{"compound": "F7Fe2Rb", "space_group": "P-62m", "method": "PBE with spin-orbit coupling in second variation", "magnetocrystalline anisotropy energy density K calculated with PBE [MJ/m³]": 0.34, "magnetocrystalline anisotropy energy per magnetic atom (PBE) [meV]": 0.481, "m_orb of the most magnetic atom (PBE) [Bohr magnetons]": 0.029}
{"compound": "Co4NbPt5", "space_group": "Pmmm", "method": "PBE with spin-orbit coupling in second variation", "magnetocrystalline anisotropy energy density K calculated with PBE [MJ/m³]": 0.29, "magnetocrystalline anisotropy energy per magnetic atom (PBE) [meV]": 0.063, "m_orb of the most magnetic atom (PBE) [Bohr magnetons]": 0.154}
{"compound": "F5RbRe", "space_group": "P4/mmm", "method": "PBE with spin-orbit coupling in second variation", "magnetocrystalline anisotropy energy density K calculated with PBE [MJ/m³]": -13.38, "magnetocrystalline anisotropy energy per magnetic atom (PBE) [meV]": -11.038, "m_orb of the most magnetic atom (PBE) [Bohr magnetons]": -0.268}
{"compound": "Mn3Pt4Rh", "space_group": "I4/mmm", "method": "PBE with spin-orbit coupling in second variation", "magnetocrystalline anisotropy energy density K calculated with PBE [MJ/m³]": 1.58, "magnetocrystalline anisotropy energy per magnetic atom (PBE) [meV]": 0.386, "m_orb of the most magnetic atom (PBE) [Bohr magnetons]": 0.029}
{"compound": "FeO3Rh", "space_group": "R-3", "method": "PBE with spin-orbit coupling in second variation", "magnetocrystalline anisotropy energy density K calculated with PBE [MJ/m³]": 0.94, "magnetocrystalline anisotropy energy per magnetic atom (PBE) [meV]": 0.301, "m_orb of the most magnetic atom (PBE) [Bohr magnetons]": 0.051}